Computed values

formula & symmetry & case & method & remark & result \\
\hline
trigonal CaVZnF6 & P312, no. 149 & +2.4% equibiaxial strain in (0001) & MACE-MPA-0 (machine-learned potential) & - & energy relative to the unstrained cell 4.605 meV/atom; mean in-plane stress, positive in tension 2.317 GPa \\
rhombohedral ordered In0.4Al0.6As0.6P0.4 & R3m, no. 160 & (0001) plane strained biaxially by +1%, remaining dimensions unchanged & DFT-PBEsol & - & energy relative to the unstrained cell 2.492 meV/atom; mean in-plane stress, positive in tension 1.641 GPa \\
monoclinic AgPbBr3 & Pm, no. 6 & -1.2% equibiaxial strain in (001) & r2SCAN+rVV10 & - & energy relative to the unstrained cell 1.037 meV/atom; mean in-plane stress, positive in tension -0.310 GPa \\
chalcopyrite CdGeP2 & I-42d & -0.5% uniaxial strain along [001] & DFT-r2SCAN & - & energy relative to the unstrained cell 0.104 meV/atom; uniaxial stress, positive in tension -0.294 GPa \\
triclinic CuAgIn2Se2Te2 & P1, no. 1 & [010], [100] shear strain component = +1.5% & DFT-r2SCAN & - & energy relative to the unstrained cell 0.506 meV/atom; shear stress 0.375 GPa \\
monoclinic ordered Ga0.25Al0.75N & Cm, no. 8 & -1.5% equibiaxial strain in (001) & DFT-PBEsol & - & energy relative to the unstrained cell 6.166 meV/atom; mean in-plane stress, positive in tension -5.998 GPa \\
cubic Sc6Ga2N & Fm-3m, no. 225 & +1% equibiaxial strain in (001) & PET-OMat-S (machine-learned potential) & - & energy relative to the unstrained cell 1.912 meV/atom; mean in-plane stress, positive in tension 1.570 GPa \\
Hg2Cd3S4Se & R3m & +3% biaxial strain in the (0001) plane & Stillinger-Weber (force field) & - & energy relative to the unstrained cell 16.65 meV/atom; mean in-plane stress, positive in tension 3.360 GPa \\
ScInS2 & P63/mmc & -1.5% biaxial strain in the (0001) plane & PET-OMAD-S (machine-learned potential) & - & energy relative to the unstrained cell 3.060 meV/atom; mean in-plane stress, positive in tension -1.564 GPa \\
tetragonal AlBN2 & P-4m2, no. 115 & [100], [001] shear strain component = +1.5% & DFT-r2SCAN & - & energy relative to the unstrained cell 1.285 meV/atom; shear stress 3.402 GPa \\
monoclinic Mg2AgZn2Hg & C2/m, no. 12 & +2.25% equibiaxial strain in (001) & DFT-PBEsol & doubtful & energy relative to the unstrained cell 8.616 meV/atom \\
rhombohedral Ba3Lu4O9 & R3, no. 146 & [1-100], [0001] shear strain component = +1.5% & DFT-r2SCAN & - & energy relative to the unstrained cell 0.504 meV/atom; shear stress 0.665 GPa \\
triclinic ZnGa2SeSTe2 & P1, no. 1 & -2% equibiaxial strain in (100) & DFT-r2SCAN & - & energy relative to the unstrained cell 5.351 meV/atom; mean in-plane stress, positive in tension -1.636 GPa \\
cubic indium(III) nitride (InN) & F-43m, no. 216 & -1.2% equibiaxial strain in (001) & DFT (LDA) & - & energy relative to the unstrained cell 2.019 meV/atom; mean in-plane stress, positive in tension -1.747 GPa \\
MgCN2 & R-3m & +2% biaxial strain in the (0001) plane, other dimensions held & DFT-PBEsol & - & energy relative to the unstrained cell 4.724 meV/atom; mean in-plane stress, positive in tension 3.572 GPa \\
rhombohedral alite (C3S) & - & +1% uniaxial deformation along [0001], cell otherwise fixed & DFT-r2SCAN & - & energy relative to the unstrained cell 0.721 meV/atom; uniaxial stress, positive in tension 1.681 GPa \\
zinc-blende BP & F-43m & +2% uniaxial strain along [110], other dimensions held & DFT-r2SCAN & - & energy relative to the unstrained cell 5.803 meV/atom; uniaxial stress, positive in tension 7.803 GPa \\
trigonal ordered Mg0.5Zn0.5S0.25Se0.75 & P3m1, no. 156 & ε_[11-20] = +1%, uniaxial & SevenNet-0 (machine-learned potential) & - & energy relative to the unstrained cell 0.400 meV/atom; uniaxial stress, positive in tension 0.522 GPa \\
Li2O & Pnma & +0.5% uniaxial strain along [010] & DFT-PBEsol & - & energy relative to the unstrained cell 0.090 meV/atom; uniaxial stress, positive in tension 0.756 GPa \\
rhombohedral silver indium diselenide (AgInSe2) & R-3m, no. 166 & -0.75% equibiaxial strain in (11-20) & MACE-MPA-0 (machine-learned potential) & - & energy relative to the unstrained cell 0.720 meV/atom; mean in-plane stress, positive in tension -0.678 GPa \\
trigonal In2AlN3 & P-3m1, no. 164 & +2.4% equibiaxial strain in (0001) & PET-MAD-S 1.6 (machine-learned potential) & - & energy relative to the unstrained cell 18.51 meV/atom; mean in-plane stress, positive in tension 10.61 GPa \\
orthorhombic ordered Rb0.5Li0.5Br & Immm, no. 71 & ε_[100] = -1.5%, uniaxial & vdW-DF2 & - & energy relative to the unstrained cell 0.595 meV/atom; uniaxial stress, positive in tension -0.360 GPa \\
rhombohedral ordered Sn0.125Si0.875 & R3, no. 146 & (0001) plane strained biaxially by +4.5%, remaining dimensions unchanged & DFT-HSE06 & - & energy relative to the unstrained cell 44.49 meV/atom; mean in-plane stress, positive in tension 7.365 GPa \\
TiNbMoCu & F-43m & -0.5% biaxial strain in the (001) plane & PET-MAD-S 1.6 (machine-learned potential) & - & energy relative to the unstrained cell 0.217 meV/atom; mean in-plane stress, positive in tension -0.553 GPa \\
triclinic GaPSSe3 & P1, no. 1 & (001) plane strained biaxially by +1.5%, remaining dimensions unchanged & DFT-r2SCAN & - & energy relative to the unstrained cell 1.507 meV/atom; mean in-plane stress, positive in tension 0.600 GPa \\
tetragonal sodium metagallate (NaGaO2) & I-42d, no. 122 & -1% equibiaxial strain in (100) & DFT (LDA) & - & energy relative to the unstrained cell 1.236 meV/atom; mean in-plane stress, positive in tension -1.404 GPa \\
monoclinic ordered Hf0.5Zr0.5STe & Cm, no. 8 & (100) plane strained biaxially by +2%, remaining dimensions unchanged & r2SCAN+D3(BJ) & - & energy relative to the unstrained cell 7.666 meV/atom; mean in-plane stress, positive in tension 2.236 GPa \\
kawazulite (Bi2Te2Se) & - & [11-20], [1-100] shear strain component = +5.4% & rVV10 & - & energy relative to the unstrained cell 8.037 meV/atom; shear stress 1.386 GPa \\
SnSiO4 & Cmmm & +4.5% shear strain between [001] and [010] & rigid-ion Morse (force field) & - & energy relative to the unstrained cell 2.528 meV/atom; shear stress 1.912 GPa \\
monoclinic ordered Cu2Sn0.5Ge0.5S3 & Cm, no. 8 & +2% equibiaxial strain in (100) & DFT-HSE06 & - & energy relative to the unstrained cell 6.702 meV/atom; mean in-plane stress, positive in tension 2.689 GPa \\
monoclinic AgMnO2 & C2/m, no. 12 & -1% equibiaxial strain in (100) & PET-OMat-S (machine-learned potential) & not the ground state & energy relative to the unstrained cell 1.639 meV/atom; mean in-plane stress, positive in tension -1.857 GPa \\
LuCuO2 & R-3m & +1% biaxial strain in the (10-10) plane & BLYP & - & energy relative to the unstrained cell 2.158 meV/atom; mean in-plane stress, positive in tension 2.357 GPa \\